## clean CuO(111), reaction Cu* + BF3(g) → [1 B in Cu's place, with 1 F adsorbed]* + CuF2(g) at a top Cu atom (originally bonded to 3 O), 1.39 nm² slab cell
r2SCAN+rVV10 results
remark: not checked against measurements; r2SCAN+rVV10 distorts this crystal's cell
reaction energy of the conversion: 2.74 eV

## zinc-blende GaAs (F-43m), B on Ga's site next to Ga on As's site, charge +1, spin 1/2, about Cs symmetry, nucleus: As with 1 B at 2.14 Å and 3 Ga at 2.47 to 2.49 Å, 3.47 Å from the atom with the most spin, mean of 2 alike
HSE06 hybrid DFT results
remark: probably depends on the cell's size; the isotropic part lacks core polarization; in a test radical the isotropic part was over 25% off the all-electron value
principal ⁷⁵As hyperfine value (smallest in size): 13.7 MHz
principal ⁷⁵As hyperfine value (middle in size): 14.0 MHz
principal ⁷⁵As hyperfine value (largest in size): 26.2 MHz

## polar Pca2₁ ZrO2 containing Zn on 3.12% of cation sites together with compensating O-site vacancies on 1.56% of O sites, on a (111) polar-phase template at 0% epitaxial strain, in its own energetically favored orientation, one Zr31ZnO63 quasirandom configuration
HSE06 on r2SCAN+rVV10 geometries results
remark: not checked against measurements
highest filled level relative to the polar Pca21 film's (aligned at the anions): 0.00 eV
lowest empty level relative to the polar Pca21 film's (aligned at the anions): 0.00 eV

## clean W(110), C atom (bonded to 2 H, N and C; one of 2 alike) of intact adsorbed SiMe3(NEt2), adsorption density 0.88 nm⁻²
RPBE ΔSCF on r2SCAN+rVV10 geometries results
remark: not checked against measurements
core-level C 1s binding-energy shift (relative to C bonded to 2 H, N and C in gaseous SiMe3(NEt2), after adding the adsorbate-free surface's work function): -0.50 eV

## low-density amorphous InGaZnO4 (4.75 g/cm³), O atom (neighbours Zn at 1.83 Å (which has 3 O), Ga at 1.85 Å (4 O), Ga at 2.15 Å (5 O)), no defects, quench #8, broadening = 1 eV, energy calibrated to expt. ZnO peak
r2SCAN with half a core hole results
remark: such values missed their lab check; a learned potential made the glass
onset of the O K-edge absorption (where the cross-section reaches 0.25 Mb): 531.41 eV
centroid of the O K-edge absorption (over 528 to 548 eV): 538.90 eV
peak energy of the O K-edge absorption (1st of 4 peaks): 534.9 eV
peak energy of the O K-edge absorption (2nd of 4 peaks): 537.2 eV
peak energy of the O K-edge absorption (3rd of 4 peaks): 539.4 eV
peak energy of the O K-edge absorption (4th of 4 peaks): 543.8 eV

## non-polar orthorhombic Pbcn phase of HfO2 doped with strontium on 3.12% of the cation sites, with compensating vacancies on 1.56% and uncompensated vacancies on 1.56% of the O sites, stress-free, Hf31SrO62 SQS supercell, one configuration
r2SCAN+rVV10 results
mean Bader charge of Sr: 1.59 e
mean Bader charge of Hf: 2.69 e
mean Bader charge of O: -1.37 e

## α-Al2O3, Si-Si pair (Si(Al)–Si(Al)), C3-symmetric defect with net charge -2
HSE06 at r2SCAN's lattice results
mean distance from Si to 3 O neighbours (for the defect's Si): 1.633 Å

## bare Ru(0001), band of the antisymmetric W-F stretch of F bonded to W (one mode per cell) at the reacting site before the step WF4* → WF3* + F* (earlier: WF6 dissociates at its bond to F, then the fragment gives F to the face), 1.0 nm² cell
DFT (PBEsol) results
remark: not checked against measurements
infrared intensity (per cell, field normal to the surface): 0.4 km/mol

## an extra He atom in amorphous Ti37Al27C36, in one cell, at the most stable site, with nearby atoms Al 1.98, C 2.38, Ti 3.09 Å away
r2SCAN meta-GGA results
remark: a learned potential made the glass
vibrational frequency of He in the fixed host (lowest of three modes): 282 cm⁻¹
vibrational frequency of He in the fixed host (middle of three modes): 438 cm⁻¹
vibrational frequency of He in the fixed host (highest of three modes): 494 cm⁻¹

## Cl at the symmetric Σ9 (114)[1-10] tilt GB in Rh (fcc), substitutional (Rh replaced), solute loading 3.26 atoms per nm²
r2SCAN + Landauer transport results
remark: this method missed its lab check on pure metals' clean boundaries; the solute changed the boundary's structure; may not be converged; the boundary changed form in its last relaxation
specific resistance added to the clean boundary's: 0.112 fΩ m²
specific resistance: 0.522 fΩ m²
mean electron reflection probability: 55.3 %
Landauer conductance per area: 1.059 ×10¹⁵ S/m²

## HfZrO4 (Pc), C-N pair (C(O)–N(O)), polar orthorhombic phase, Hf and Zr in alternate (001) planes, charge 0, spin 1/2, on the O site with 2 Hf and 2 Zr at a mean 2.19 Å and the O site with 2 Hf and 2 Zr at a mean 2.19 Å, about C1 symmetry, nucleus: Zr with 6 O at 2.01 to 2.77 Å, 1 N at 2.17 Å and 1 C at 2.20 Å, 2.2 Å from the atom with the most spin
r2SCAN on HSE06 geometries results
remark: the isotropic part lacks core polarization; in a test radical the isotropic part was over 25% off the all-electron value
axial ⁹¹Zr hyperfine coupling b (A∥ = a + 2b): -0.61 MHz

## clean Pt(111), reaction Et* + H* → C2H6 (ligand's removal by adsorbed hydrogen; following C2H6 → Et* + H*), in-plane supercell area 1.07 nm²
RPBE//r2SCAN+rVV10 results
remark: not checked against measurements; its electronic state is in doubt
activation barrier: 0.77 eV
reverse barrier (from the adsorbed products): 0.89 eV

## thermal MoSi2 ALD on Si-terminated hexagonal MoSi2(10-11) using a MoBr4/Si2H6 pulse sequence, doses: 10 Pa for 2 s then 100 Pa for 10 s, with 5 s purges
a mean-field microkinetic model on r2SCAN+rVV10//rev-vdW-DF2 (worse than guessing on published processes) results
remark: this model missed its lab check; growth from the precursor alone may be false; some by-products' volatility is assumed; saturation is unsure, as dense layers rebuild the surface; a dose's limit may be the assumed depth at some temperatures
lowest temperature of the ALD window (scanned from 50 to 400 °C): 275 °C

## the reaction MoO2(HBr)(NH2)Br* → MoO2(NH2)Br* + HBr* on Mo/N-terminated β-Mo2N(001)
optB88-vdW//rev-vdW-DF2 results
remark: the same calculation in rev-vdW-DF2 missed its lab check; the program warned about an electronic state; no saddle was found on the path
energy of the proposed path's top above the adsorbed reactant: 0.30 eV

## the reaction SiH3N(CH3)2* → N(CH3)2* + SiH3* on Ni-terminated δ-Ni2Si(100) (axes b < a < c) precovered with 2.9 CH2CHCH2 per nm², 1.05 nm² cell
r2SCAN+rVV10//rev-vdW-DF2 results
remark: the same calculation in rev-vdW-DF2 missed its lab check on clean surfaces' barriers; the barrier may be too high, as the path starts above the reactants' lowest state; the layer rearranges into a higher form than its reference, and a lower one may exist
energy of the transition state relative to the gas-phase reactant: -0.67 eV
energy of the transition state less that on the clean surface, both relative to the gas: 0.95 eV

## amorphous oxide with a metal composition of In:Ga:Zn = 1:3:6, O atom (bonded to 1 Ga and 2 Zn; to 1 In, 1 Ga and 2 Zn without the defect; 1.82 Å from the defect) at interstitial H (charge -1; as a hydroxyl; nearest metals Zn at 2.6 Å, Zn at 2.6 Å, Zn at 2.6 Å, Ga at 2.7 Å and Zn at 2.7 Å)
LAK on r2SCAN geometries results
remark: such values missed their lab check; a learned potential made the glass; metals trap two of the electrons, and in HSE06 such forms are almost never as stable as charge +1; includes a lasting rearrangement of the glass
quadrupole coupling C_Q of ¹⁷O: 4.31 MHz

## (10-14) MnCl2 surface, reaction Mn* + 2 Cl* + 2 CNCH3(g) → Mn vacancy + MnCl2(CNCH3)2(g) at a top Mn atom (originally bonded to 5 Cl), 1.58 nm² slab cell
RPBE//r2SCAN+rVV10 results
remark: not checked against measurements
overall reaction energy per atom removed: -0.33 eV

## SrTiO3–BaZrO3 perovskite superlattice with (111) orientation, 1/1 cation monolayers per period, unstressed, P1 phase, a ≤ b ≤ c in pseudocubic notation
DFT (PBEsol) results
remark: the same calculation in r2SCAN+rVV10 missed its lab check; its symmetry isn't settled; omits the quantum motion that keeps real SrTiO3 non-polar
soft-mode frequency along a: 32 cm-1
soft-mode frequency along b: 21 cm-1
soft-mode frequency along c: 112 cm-1
soft-mode share of the ionic permittivity along a: 0.45
soft-mode share of the ionic permittivity along b: 0.61
soft-mode share of the ionic permittivity along c: 0.31

## α-quartz SiO2 (P3221), Tc on Si's site, charge -1, spin 2, about C2 symmetry, nucleus: Tc with 4 O at 1.93 to 1.97 Å, part of the defect and with the most spin
DD-PBE0 on HSE06 geometries results
net spin on the atom (in its Voronoi cell): 3.341 electrons

## NF3 adsorbed on Si0.5Ge0.5(100), with OH on each dimer's Si and H on its Ge, on alternate sides of the row, coverage 0.82 per nm², reacted: split into NF2 (on Ge) and F (on Si), 1 F-N bond opened
HSE06-D3//r2SCAN+rVV10 results
remark: not checked against measurements; one random arrangement of the alloy; other products may be lower
reactive adsorption energy from the gas (negative if exothermic): -3.29 eV

## amorphous In2O3, O atom (bonded to 4 In; 2.84 Å from the defect) at two interstitial H from a split H2 (charge 0; as one H on metal and a hydroxyl; the metals nearest to either H are In at 1.7 Å, In at 2.7 Å, In at 2.8 Å, In at 2.9 Å and In at 3.2 Å)
r2SCAN meta-GGA results
remark: such values missed their lab check; a learned potential made the glass; includes a lasting rearrangement of the glass
quadrupole coupling C_Q of ¹⁷O: -3.63 MHz
field-gradient asymmetry η: 0.45

## bilayer of ZrSSe (S-Zr-Se from the bottom) sliding from AbC AbC to AbC BcA stacking, stacking listed bottom to top, anions in uppercase
DFT-LDA results
remark: not checked against measurements; the LDA lacks long-range dispersion
interlayer binding energy (in AbC AbC stacking): 13.72 meV/Å²

## amorphous oxide with a metal composition of In:Ga:Zn = 3:2:1, O atom (bonded to 2 In and 1 Ga; 3.25 Å from the defect) at an O vacancy (charge 0; the missing O was bonded to 1 In and 2 Ga; nearest metals In at 1.7 Å, Ga at 1.8 Å, Ga at 2.6 Å, Ga at 3.1 Å and In at 3.8 Å)
LAK on r2SCAN geometries results
remark: such values missed their lab check; a learned potential made the glass
quadrupole coupling C_Q of ¹⁷O: 4.40 MHz

## Ti5Si3(0001) slab with one Zn atom substituted at the Ti site 0.2 Å below its Si/Ti-terminated surface
rev-vdW-DF2 results
remark: this method missed its lab check on pure metals
substitution energy (Zn taken from solid Zn, Ti returned to solid Ti): 0.42 eV
segregation energy (from the like site 5.1 Å deep, negative if this site is favored): -1.32 eV

## Ga2O3 with an amorphous structure, O atom (bonded to 3 Ga at 1.84 to 2.10 Å) (the higher in coupling of 2 such), sample 7, generated by quenching, no defect introduced
r2SCAN meta-GGA results
remark: such values missed their lab check; a learned potential made the glass
quadrupole coupling C_Q of ¹⁷O: 5.95 MHz
field-gradient asymmetry η: 0.70

## orthorhombic MgZnO2 (Pmc21), Zn-site Ir, chemically ordered alloy
r2SCAN with HSE06 band edges results
remark: spin-orbit coupling matters here, and is left out; less sure for a partly filled d or f shell; the host's gap may be too narrow
transition level above valence band (+2/+1): 1.74 eV
transition level below conduction band (+2/+1): 2.12 eV
transition level above valence band (+1/0): 2.80 eV
transition level below conduction band (+1/0): 1.06 eV
transition level above valence band (0/-1): 3.62 eV
transition level below conduction band (0/-1): 0.25 eV

## the aqueous cleavage of the Sc-N bond of ScCl2(H2O)-NHSc(OH)2(H2O) (a cluster model of ScN) by HF, 3 further explicit waters, etchant at 1 mol/L, a path on which the metal first binds the new group
PBE0-D3(BJ)/SMD//B3LYP-D4 results
remark: this method missed its lab check; the metal has fewer neighbors than in many solids, so may react far more easily than its film; the metal may hold too few waters; ωB97M-V's barriers on metals are below measured ones; forms with a further bridge, which can be much lower, were left out
Gibbs energy barrier at 25 °C (largest rise from the reactants or any minimum reached first): 58.7 kJ/mol
log10 of the Eyring rate per bond in s⁻¹ (25 °C, 1 mol/L of etchant): 2.5

## regular O atom near the interface of Al2O3 on cation-terminated In0.5Ga0.5As(001), 1.2 Å into the amorphous Al2O3 from interface 1, the upper cation-terminated (001) face of In0.5Ga0.5As against Al2O3, total charge +1, reaction: H in a bond of the channel → H on the interface's O
r2SCAN + harmonic transition-state theory results
remark: one path at one site in one model; the bonds that change differ from those named; only H's modes are counted; no tunnelling; not checked against measurements
kinetic isotope effect on the forward rate, hydrogen over deuterium (at 125 °C): 2.2
kinetic isotope effect on the forward rate, hydrogen over deuterium (at 400 °C): 1.8
kinetic isotope effect on the reverse rate, hydrogen over deuterium (at 125 °C): 5.4
kinetic isotope effect on the reverse rate, hydrogen over deuterium (at 400 °C): 2.8

## cubic BN (F-43m), C-vacancy pair (C(B)–Va(B)), charge -1, spin 1/2, about Cs symmetry, nucleus: C with 4 N at 1.40 to 1.55 Å, part of the defect, 4.05 Å from the atom with the most spin
DD-PBE0 on HSE06 geometries results
isotropic ¹³C hyperfine coupling a: 0.76 MHz
axial ¹³C hyperfine coupling b (A∥ = a + 2b): 0.38 MHz
net spin on the atom (in its Voronoi cell): 0.001 electrons

## bare tetragonal SrTiO3(001), TiO2-ended, ordered monolayer of the phosphonic acid C8H19O3P (R-PO(OH)2 → RPO3H* + H*, R = octyl, H* on a surface anion)
r2SCAN+rVV10 on rev-vdW-DF2 geometries results
remark: this kind of calculation missed its lab check; at one density or more, a proton has passed between the heads, so the equation gives their average form
packing density with the lowest energy per molecule (out of 2.2, 3.3 and 4.95): 3.30 molecules/nm²

## rock salt TaC, Va(C)-mediated B(C) diffusion, path: the lowest for long-range travel
RPBE results
remark: a rival form or path lies close; not checked against measurements
migration volume (positive if pressure raises the barrier): 4.3 Å³
slope of the migration barrier with tensile biaxial strain in the (001) plane (minimum over orientations): -208 meV/%
slope of the migration barrier with tensile biaxial strain in the (001) plane (maximum over orientations): -64 meV/%
slope of the migration barrier with tensile strain under uniaxial stress along [100] (minimum over orientations): -122 meV/%
slope of the migration barrier with tensile strain under uniaxial stress along [100] (maximum over orientations): 0 meV/%

## aqueous-phase ligand exchange between [TeO(OH)2(H2O)] and C2H5NO2 yielding [TeO(C2H5NO2)(OH)2] + H2O, ligand, in any protonation state: glycinate
r2SCAN-D4/SMD//B3LYP-D4 with no outer waters results
remark: not checked against measurements, and ωB97M-V/SMD's mean absolute error on binding constants is 9.3 log units
log10 of the equilibrium constant at 25 °C: 2.7